First-principles data

hybrid DFT (HSE06) predicts that the C_O substitutional defect near the amorphous SiO₂–amorphous InGaZnO₄ interface, model 2 (4.0 Å from interface 1 on the amorphous InGaZnO₄ side) (remark: one site in one model; shallow levels aren't counted; includes a wider rearrangement of the stack) has a lowest-formation-energy charge state across the whole amorphous InGaZnO₄ band gap of 4 e.
hybrid DFT (HSE06) gives interstitial H near the interface of amorphous Al2O3 on amorphous InGaZnO4 (4.7 Å into the amorphous InGaZnO4 from interface 1, bonded to 1 O at charge +1, bonded to 1 In + 1 Zn at charge -1) (remark: one site in one model; shallow levels aren't counted; includes a wider rearrangement of the stack) a lowest-formation-energy charge state across the whole amorphous InGaZnO₄ band gap of 1 e.